Simulation summary

compound, theory, remark, nearest Au neighbor distance at the minimum-energy binding site [Å], "adatom z coordinate at its ground-state site, with the clean surface's topmost atom at z = 0 [Å]", Bader charge at the most stable site [e], "adatom local spin magnetic moment, magnitude, by Hirshfeld analysis at the energetically most favorable site [μ_B]", energy of the hcp hollow relative to the fcc hollow [eV]
isolated Ir adatom on Au(111) under 1.5% biaxial tensile strain, r2SCAN+rVV10, functionals disagree on its spin, 2.55, 1.69, 0.03, 1.43, 0.069